{"formula": "NbCoRuRh", "sg": "Pmmm, orthorhombic", "xc": "r²SCAN", "volume dependence of the magnetic moment, ∂ln m/∂ln V": 2.20, "bulk modulus [GPa]": 237}
{"formula": "BaAuGe3", "sg": "I4mm, tetragonal", "xc": "r²SCAN", "ε2 at 3 eV excluding the intraband (Drude) term": 16, "ε2 at 5 eV excluding the intraband (Drude) term": 6.9}
{"formula": "Y4Ir3Au", "sg": "P4/mmm, tetragonal", "xc": "r²SCAN", "ε2 at 3 eV excluding the intraband (Drude) term": 9.1, "ε2 at 5 eV excluding the intraband (Drude) term": 10}
{"formula": "Ba7Sn3O2", "sg": "Cmmm", "xc": "r²SCAN", "magnetic moment [μB per atom]": 0.00}
{"formula": "MnNp3N6", "sg": "Cmc2_1, orthorhombic", "xc": "r²SCAN", "theoretical band gap [eV]": 0.00}
{"formula": "La2Pd9Bi", "sg": "P4/mmm, tetragonal", "xc": "r²SCAN", "ε2 at 0.5 eV excluding the intraband (Drude) term": 49, "ε2 at 0.75 eV excluding the intraband (Drude) term": 31, "ε2 at 1 eV excluding the intraband (Drude) term": 31, "ε2 at 1.25 eV excluding the intraband (Drude) term": 23, "ε2 at 1.5 eV excluding the intraband (Drude) term": 17, "ε2 at 2 eV excluding the intraband (Drude) term": 22}
{"formula": "V6NiIr5", "sg": "P2/m, monoclinic", "xc": "r²SCAN", "product of resistivity and electron mean free path along the least favourable axis [×10⁻¹⁶ Ω m²]": 18.5}
{"formula": "C12H9BrN4O", "sg": "P-1", "xc": "r²SCAN+rVV10", "average volume per atom [A^3/atom]": 10.2}
{"formula": "Mg3Hf2TiN6", "sg": "C2/m, monoclinic", "xc": "r²SCAN + spin-orbit coupling", "spin splitting ΔEVB [meV]": 0.00, "linear-in-k valence-band spin-splitting parameter [eV Å]": 0.00, "conduction-band spin splitting [meV]": 0.00, "CB spin-splitting coefficient α [eV Å]": 0.00}
{"formula": "Ta6NiRu", "sg": "Pm-3, cubic", "xc": "r²SCAN", "Fermi-level DOS projected onto Ta 5d orbitals (per eV per Ta atom)": 0.58, "Fermi-level DOS projected onto Ni 3d orbitals (per eV per Ni atom)": 0.87, "Fermi-level DOS projected onto Ru 4d orbitals (per eV per Ru atom)": 0.26}
{"formula": "Sc3Rh7P4", "sg": "C2/m, monoclinic", "xc": "r²SCAN", "elastic constant C44 [GPa]": 83.4, "elastic constant C55 [GPa]": 83.8, "elastic constant C66 [GPa]": 105, "elastic constant C15 [GPa]": -10.5, "elastic constant C25 [GPa]": 7.9, "elastic constant C35 [GPa]": 14.5}
{"formula": "C28H18Br4CuF2N2O2", "sg": "C2, monoclinic", "xc": "r²SCAN+rVV10", "mean atoms-in-molecules (AIM) charge on N [e]": -1.26, "mean atoms-in-molecules (AIM) charge on H [e]": 0.07, "mean atoms-in-molecules (AIM) charge on Cu [e]": 1.14, "mean atoms-in-molecules (AIM) charge on C [e]": 0.15, "mean atoms-in-molecules (AIM) charge on O [e]": -1.20, "mean atoms-in-molecules (AIM) charge on Br [e]": -0.07}
{"formula": "Bi3MnO6", "sg": "Cmc2_1, orthorhombic", "xc": "r²SCAN+U", "magnetic moment [μB per atom]": 0.40}
{"formula": "CaNiAl6", "sg": "P4/mmm, tetragonal", "xc": "r²SCAN", "shortest Ni–Al distance [angstrom]": 2.47, "Al–Al nearest-neighbor distance [angstrom]": 2.53, "shortest Ca–Al distance [angstrom]": 3.19}
{"formula": "C13H13ClCuN2O2", "sg": "P-1, triclinic", "xc": "r²SCAN+rVV10 shifted to the HSE06 gap", "theoretical excess of the optical onset over the energy gap [eV]": 0.06, "E_onset (direct absorption, α = 10/μm) [eV]": 2.67, "α at 589 nm (direct transitions only) [per μm]": 0.00, "η_max of an ideal 0.5 μm thick solar cell (direct transitions only) [%]": 10.9}
{"formula": "K2CaMgBi2", "sg": "P-4m2, tetragonal", "xc": "r²SCAN+rVV10", "E(VB) − E(VB−1) [eV]": 0.00}